Computed values

compound & symmetry & method & calculated band gap [eV] \\
\hline
VAu5 & P2/m & PBEsol+DMFT & 0.0 \\